DFT results

Chevrel phase CdMo6Se8; r2SCAN; mass density 6.95 g/cm3